Li2CdSiO4 (C2/m), ε_biaxial = -2.4%, strain plane (001) in the ordered-cell basis
functional: PBEsol
length of lattice vector a: 9.440 Å
unit-cell parameter b: 2.759 Å
c: 5.758 Å

scandium indium aluminum oxide (ScInAl2O6) (R3)
functional: MACE-MPA-0 (machine-learned potential)
G_VRH: 96.72 GPa
E_VRH: 243.8 GPa
highest Γ-point phonon frequency of the simulation cell: 668.7 cm-1
E_mix (ref. ScAlO3 and InAlO3, both R3c): 7.011 meV atom⁻¹
Poisson's ratio (Hill): 0.261
longitudinal acoustic velocity (polycrystalline average): 7.734 km s⁻¹